According to r2SCAN, Al5 As6 Ga1 [C222] (at the lattice parameters of GaAl$_5$P$_6$) has a mean distance to the closest neighbouring atom of 2.370 Å and an avg. NN distance at the As site (4 neighbors) of 2.371 Å.
At the r2SCAN+rVV10 level, Ge3 S1 Te5 [P3m1] (at the lattice parameters of Zr$_3$STe$_5$) shows a mean distance to the closest neighbouring atom of 2.785 Å and a d$_{avg}$ (Ge site to first-shell neighbours) of 2.796 Å.
According to HSE06+D3, Mg1 Te4 Y2 [R$\bar{3}$m] (at the lattice parameters of MgBi$_2$Te$_4$) has a mean distance to the closest neighbouring atom of 2.966 Å and an avg. NN distance at the Y site (6 neighbors) of 3.089 Å.
At the HSE06 level, Cd3 Hg1 Te6 Zn2 [Cm] ((100) in-plane biaxial strain of +3%, no out-of-plane cell relaxation) shows a mean distance to the closest neighbouring atom of 2.789 Å, a shortest Cd–X distance (X in the first shell) of 2.869 Å and a longest Cd bond length in the first coordination shell of 2.902 Å.